First-principles data

B3LYP-D4/C-PCM gives the third transition state in the aqueous cleavage of the Ge-Ge bond of Ge(GeH3)2(OH)-GeH3 (a cluster model of germanium) by water (helped by NH3) (3 further explicit waters, etchant at 1 mol/L, associative path; at this point: H transfer) a Ge–Ge distance to the leaving group of 4.200 angstrom and an imaginary frequency magnitude of 1392 1/cm.

r2SCAN with HSE06 band edges gives Si on O's site in MgZnO2 (Pmc21) (an ordered alloy, on the 2a site with 2 Mg + 2 Zn neighbours at a mean 1.98 Å) (remark: a further charge may be stable) a most positive stable charge state of 6 e and a lowest stable charge state of 1 e.

RPBE on rescaled r2SCAN geometries gives a self-supporting film (orientation (11$\bar{2}$0), thickness 0.68 nm) of ruthenium metal (P6$_3$/mmc) (5 atomic layers, with 5 O atoms/nm² adsorbed in an ordered layer on the top face) (remark: not checked against measurements) an oxygen adsorption energy ΔE$_{ads}$ per adatom (referenced to ½ O$_2$, negative if favorable, without zero-point correction) of -2.20 eV.

PBEsol+SOC + Landauer transport gives the Σ3 (110) twist grain boundary in fcc Au (remark: the same calculation in r2SCAN missed its lab check) a RA of 0.349 fΩ m², a mean electron reflectivity of 23.8 % and a ballistic Landauer conductance per unit area of 0.6838 ×10¹⁵ S/m².

rev-vdW-DF2 gives CH$_3$NCCH$_2$* dissociation to CH$_3$N* + CH$_2$C* on Ni$_2$Al$_3$(10$\bar{1}$1)-Al (remark: the barrier may be far too high, as the path may not begin at the reactant's lowest pose) a breaking C-N bond distance at the TS of 2.27 angstrom, an imaginary frequency of the transition state (magnitude, rigid slab) of 92 1/cm, a net atomic Bader charges summed over the adsorbate in the transition state of -3.13 e and an E$_{ZPE}$(TS) − E$_{ZPE}$(IS) of -0.10 eV.

HSE06 predicts that the Ga$_\text{As}$-H$_\text{i}$ complex in zinc-blende gallium(III) arsenide (in its lowest form at each charge) has a ΔE^f (q = 0, hydrostatic, ΔV/V$_0$ = -1.5%) of 81 meV, a ΔE^f (q = 0, hydrostatic, ΔV/V$_0$ = +1.5%) of -83 meV, a change in defect formation energy at -2% biaxial strain in the (001) plane, most favorable orientation, charge state 0 of 76 meV, a change in defect formation energy at +2% biaxial strain in the (001) plane, most favorable orientation, charge state 0 of -152 meV, a formation enthalpy change of the defect in charge state 0 with uniaxial loading along [110] to -1% strain, preferred orientation of -1 meV and a formation enthalpy change of the defect in charge state 0 with uniaxial loading along [110] to +1% strain, preferred orientation of -54 meV.

HSE06 gives C on N's site next to interstitial H in Si2N2O (Cmc21) (in its lowest form at each charge) (remark: not checked against measurements) a minimum principal component of the elastic dipole tensor for q = 0 (positive = expansive) of 0.0 eV, a middle principal value of the elastic dipole tensor P$_{ij}$ at q = 0 (positive = expands the crystal) of 2.4 eV and a highest principal component of the elastic dipole tensor, P$_{max}$ (charge state 0, positive for expansion of the host) of 4.3 eV.

PBEsol ΔSCF on r2SCAN+rVV10 geometries predicts that an O atom (bonded to S) of intact adsorbed MeSO3H on clean W(110) (coverage 0.88 per nm²) (remark: its lab check passed, but had no case like this; at best metastable, as a reacted form is lower; a charge-transfer final state, so the main line may lie higher) has an O 1s core-level binding energy relative to E$_F$ (calibrated against one experimental peak) of 532.53 eV.

rev-vdW-DF2 gives MoH2(EtCp)2 adsorbed on Mo(110) precovered with 9.1 CO per nm² (1.75 nm² cell) (remark: an adsorbate's ring lies on the surface, and has nearly left its metal; an adsorbed state may be short-lived) a net Bader charge of the adsorbate of -0.42 e, an adsorption-induced work function change of -1.29 eV and a highest-frequency harmonic mode of the adsorbate of 3167 1/cm.

r²SCAN predicts that layered hexagonal (held flat) AlN with O on 6.25% of anion sites and compensating vacancies on 2.08% of cation sites (clamped to the wurtzite phase's (0001) plane at 0% biaxial strain, Al47N45O3 cell) (remark: not checked against measurements) has an energy relative to the wurtzite film of 409.4 meV per formula unit.

r²SCAN gives an O atom (bonded to 4 In; 3.64 Å from the defect) at an O vacancy holding two H (charge +2; as one H on metal and a hydroxyl; the missing O was bonded to 1 In and 2 Zn; nearest metals Zn at 1.9 Å, Zn at 2.0 Å, In at 2.1 Å, In at 3.3 Å and Ga at 3.4 Å) in amorphous multicomponent oxide with In, Ga and Zn cations in a mole ratio of 3:1:2 (remark: such values missed their lab check; a learned potential made the glass) a ¹⁷O C_Q of 2.94 MHz and a quadrupolar asymmetry parameter η$_Q$ of 0.83.

HSE06 gives an O-vacancy–H complex near the interface of SiO$_2$ on the basal polar faces of 4H-SiC (5.0 Å into the amorphous SiO2 from interface 1, the Si face, (0001), of 4H-SiC against SiO2) (remark: one site in one model; the passivant doesn't stay bonded at the defect; its depth differs with its charge; this method missed its lab check) an isotropic part of the 29Si hyperfine tensor at the atom with the largest spin, charge state +2 of -1145.6 MHz.

PBEsol predicts that wurtzite GaN co-doped with Be (16.7% of cation sites) and Ge (16.7% of cation sites) (stress-free, one quasi-random Ga32Be8Ge8N48 cell) (remark: the same calculation in r2SCAN+rVV10 missed its lab check) has an electronic dielectric constant in the basal plane of 5.78 and a high-frequency dielectric constant parallel to the c axis of 6.00.

r2SCAN+rVV10 predicts that the reaction 1/2 N2(g) → N(surface) on initially bare Si-Co-Si-trilayer-terminated CoSi$_2$(111) after adsorption of 0.9 N per nm² (1.10 nm² cell) (remark: not checked against measurements; a rebuilt layer, which a real surface needn't reach; r2SCAN+rVV10's magnetism here may be an artefact) has an average reaction energy from zero to this coverage of 0.01 eV.

r2SCAN+rVV10 gives the reaction Si-O + HF → Si-F + H-O of one molecule with one Si-O bond in non-crystalline La$_2$Si$_2$O$_7$ (at one 1.61 Å bond picked as typical, with the attacked Si bonded to 4 O, and the leaving O to 1 Si and 3 La at angles of 94°, 96° and 145° to the bond) (remark: a learned potential made the glass; other bonds change too; rough, as the saddle's unstable mode wasn't resolved; the attacked bond doesn't fully break) a zero-point energy correction to the transition-state energy relative to the free gas and the empty glass of 0.06 eV.

LAK on r2SCAN geometries predicts that an O atom (bonded to 1 In and 2 Ga; 3.43 Å from the defect) at interstitial H (charge -1; as H on metal; nearest metals Ga at 1.7 Å, Ga at 1.8 Å, Ga at 2.7 Å, Ga at 3.2 Å and Ga at 3.2 Å) in indium gallium oxide (amorphous, 1 In per 5 Ga) (remark: such values missed their lab check; a learned potential made the glass; usually not the lowest form at this charge) has a ¹⁷O C_Q of 4.64 MHz.